First-principles data

According to r²SCAN, In6IrO12 (space group R-3) has an elongation of the equilibrium shape of 1, a flatness of the equilibrium shape of 1.28, a share of the equilibrium shape on its main form of face of 59 %, a mean surface energy of the equilibrium shape of 0.98 J/m², a formation energy of a 5 nm particle of -1.488 eV per atom and a sphericity of the equilibrium shape of 0.87.

At the r²SCAN level, NaO$_{2}$ (space group Cmcm, #63) shows an elongation of the equilibrium shape of 1.19, a flatness of the equilibrium shape of 1.2, a share of the equilibrium shape on its main form of face of 34 %, a mean surface energy of the equilibrium shape of 0.38 J/m², a formation energy of a 5 nm particle of -0.837 eV per atom and a sphericity of the equilibrium shape of 0.90.

At the r²SCAN level, HfW$_{2}$O$_{8}$ (space group C2/c, #15) shows an elongation of the equilibrium shape of 1.84, a flatness of the equilibrium shape of 1.14, a share of the equilibrium shape on its main form of face of 48 %, a mean surface energy of the equilibrium shape of 0.59 J/m², a formation energy of a 5 nm particle of -2.628 eV per atom and a sphericity of the equilibrium shape of 0.87.

At the r2SCAN+rVV10 level, HgIn$_{14}$Se$_{14}$ (space group R3, #146) shows an elongation of the equilibrium shape of 1.

According to r²SCAN, Sr$_{7}$GeN$_{6}$ (space group Pbcn, #60) has an elongation of the equilibrium shape of 1.03, a flatness of the equilibrium shape of 1.13, a share of the equilibrium shape on its main form of face of 29 %, a mean surface energy of the equilibrium shape of 0.89 J/m², a formation energy of a 5 nm particle of -0.631 eV per atom and a sphericity of the equilibrium shape of 0.95.

At the r²SCAN level, paramontroseite VO$_{2}$ shows an elongation of the equilibrium shape of 1.11, a flatness of the equilibrium shape of 1.05, a share of the equilibrium shape on its main form of face of 45 %, a mean surface energy of the equilibrium shape of 0.55 J/m², a formation energy of a 5 nm particle of -2.522 eV per atom and a sphericity of the equilibrium shape of 0.91.

At the r2SCAN+rVV10 level, Ca3Cd2As4 (space group C2/m) shows an elongation of the equilibrium shape of 1.06, a flatness of the equilibrium shape of 1.13, a share of the equilibrium shape on its main form of face of 22 %, a mean surface energy of the equilibrium shape of 0.81 J/m², a formation energy of a 5 nm particle of -0.794 eV per atom and a sphericity of the equilibrium shape of 0.93.

At the r²SCAN level, epsilon-NbN (space group P63/mmc) shows an elongation of the equilibrium shape of 1.49, a flatness of the equilibrium shape of 1, a share of the equilibrium shape on its main form of face of 35 %, a mean surface energy of the equilibrium shape of 1.62 J/m², a formation energy of a 5 nm particle of -0.950 eV per atom and a sphericity of the equilibrium shape of 0.93.

According to r²SCAN, Gd$_{3}$NbO$_{7}$ (space group Cmcm, #63) has an elongation of the equilibrium shape of 1.19, a flatness of the equilibrium shape of 1.08, a share of the equilibrium shape on its main form of face of 55 %, a mean surface energy of the equilibrium shape of 1.01 J/m², a formation energy of a 5 nm particle of -3.450 eV per atom and a sphericity of the equilibrium shape of 0.86.

According to r2SCAN+rVV10, Bi$_{2}$O$_{2}$(SO$_{4}$) (space group C2/c, #15) has an elongation of the equilibrium shape of 1.13, a flatness of the equilibrium shape of 1.02, a share of the equilibrium shape on its main form of face of 25 %, a mean surface energy of the equilibrium shape of 0.64 J/m², a formation energy of a 5 nm particle of -1.485 eV per atom and a sphericity of the equilibrium shape of 0.95.

According to r²SCAN, AcTh$_{3}$Ru$_{4}$ (space group Pm, #6) has an elongation of the equilibrium shape of 1.05, a flatness of the equilibrium shape of 1.09, a share of the equilibrium shape on its main form of face of 25 %, a mean surface energy of the equilibrium shape of 1.08 J/m², a formation energy of a 5 nm particle of -0.153 eV per atom and a sphericity of the equilibrium shape of 0.94.

At the r²SCAN level, Gd2Zr2O7 (space group Fd-3m) (remark: with most of the surface rearranged) shows an elongation of the equilibrium shape of 1, a flatness of the equilibrium shape of 1, a mean surface energy of the equilibrium shape of 1.23 J/m², a formation energy of a 5 nm particle of -3.613 eV per atom and a sphericity of the equilibrium shape of 0.93.

According to r²SCAN, Zr$_{3}$O (space group P6$_{3}$22, #182) has an elongation of the equilibrium shape of 1.06, a flatness of the equilibrium shape of 1, a mean surface energy of the equilibrium shape of 1.82 J/m², a formation energy of a 5 nm particle of -1.256 eV per atom and a sphericity of the equilibrium shape of 0.95.

At the r²SCAN level, NaLiSr$_{4}$Co$_{16}$Al$_{12}$Si$_{4}$ (space group P4mm, #99) shows an elongation of the equilibrium shape of 1, a flatness of the equilibrium shape of 6.87, a share of the equilibrium shape on its main form of face of 78 %, a mean surface energy of the equilibrium shape of 0.53 J/m² and a formation energy of a 5 nm particle of -0.340 eV per atom.

According to r²SCAN, YCu3O4 (space group Pm-3n) has an elongation of the equilibrium shape of 1, a flatness of the equilibrium shape of 1, a mean surface energy of the equilibrium shape of 0.93 J/m², a formation energy of a 5 nm particle of -1.542 eV per atom and a sphericity of the equilibrium shape of 0.95.

According to r²SCAN, MnReO$_{5}$ (space group C2/c, #15) has an elongation of the equilibrium shape of 2.43, a flatness of the equilibrium shape of 1.39, a share of the equilibrium shape on its main form of face of 69 %, a mean surface energy of the equilibrium shape of 0.24 J/m², a formation energy of a 5 nm particle of -1.721 eV per atom and a sphericity of the equilibrium shape of 0.75.

According to r2SCAN+rVV10, Hf16Ta4TlC16Sb8 (space group R3m) has an elongation of the equilibrium shape of 1, a flatness of the equilibrium shape of 7.81, a share of the equilibrium shape on its main form of face of 77 %, a mean surface energy of the equilibrium shape of 0.45 J/m², a formation energy of a 5 nm particle of -0.727 eV per atom and a sphericity of the equilibrium shape of 0.48.

At the r2SCAN+rVV10 level, TlZr4Te5 (space group P63/mmc) shows an elongation of the equilibrium shape of 1, a flatness of the equilibrium shape of 2.62, a share of the equilibrium shape on its main form of face of 59 %, a mean surface energy of the equilibrium shape of 0.65 J/m² and a formation energy of a 5 nm particle of -0.791 eV per atom.

According to r²SCAN, Pt$_{6}$Si$_{5}$ (space group P2$_{1}$/m, #11) has an elongation of the equilibrium shape of 1.15, a flatness of the equilibrium shape of 1.11, a share of the equilibrium shape on its main form of face of 15 %, a mean surface energy of the equilibrium shape of 1.49 J/m², a formation energy of a 5 nm particle of -0.532 eV per atom and a sphericity of the equilibrium shape of 0.94.

According to r²SCAN, GdNiO$_{3}$ (space group Pnma, #62) has an elongation of the equilibrium shape of 1.05, a flatness of the equilibrium shape of 1, a share of the equilibrium shape on its main form of face of 62 %, a mean surface energy of the equilibrium shape of 1.44 J/m², a formation energy of a 5 nm particle of -2.337 eV per atom and a sphericity of the equilibrium shape of 0.93.

According to r²SCAN, CuZnSc$_{2}$GaO$_{6}$ (space group C2/m, #12) has an elongation of the equilibrium shape of 1.16, a flatness of the equilibrium shape of 2.48, a share of the equilibrium shape on its main form of face of 59 %, a mean surface energy of the equilibrium shape of 0.65 J/m², a formation energy of a 5 nm particle of -2.511 eV per atom and a sphericity of the equilibrium shape of 0.74.

According to r²SCAN, CsHf$_{2}$N$_{3}$ (space group I4/mmm, #139) (remark: with most of the surface rearranged) has an elongation of the equilibrium shape of 1, a flatness of the equilibrium shape of 1.16, a share of the equilibrium shape on its main form of face of 49 %, a mean surface energy of the equilibrium shape of 0.95 J/m², a formation energy of a 5 nm particle of -1.310 eV per atom and a sphericity of the equilibrium shape of 0.91.

According to r2SCAN+rVV10, GaV$_{4}$Te$_{4}$Se$_{4}$ (space group F$\bar{4}$3m, #216) has an elongation of the equilibrium shape of 1, a flatness of the equilibrium shape of 1, a mean surface energy of the equilibrium shape of 0.41 J/m² and a formation energy of a 5 nm particle of -0.647 eV per atom.

According to r2SCAN+rVV10, Bi$_{3}$Te (space group Pmm2, #25) (remark: with most of the surface rearranged) has an elongation of the equilibrium shape of 1.07, a flatness of the equilibrium shape of 1, a share of the equilibrium shape on its main form of face of 22 %, a mean surface energy of the equilibrium shape of 0.34 J/m², a formation energy of a 5 nm particle of 0.066 eV per atom and a sphericity of the equilibrium shape of 0.96.